Simulation summary

compound, symmetry, theory, remark, ΔEf [eV/atom]
C₇H₇FO₄, No. 2, LDA, doubtful: it includes the strain energy of another functional's geometry, -0.74
intermetallic RhNi₃Al₄, No. 123, PBEsol, -, -0.76
intermetallic La₅Bi₃, No. 193, SevenNet-0 (machine-learned potential), -, -0.82
intermetallic Fe₅Pt₃, No. 119, MACE-MPA-0 (machine-learned potential), -, -0.15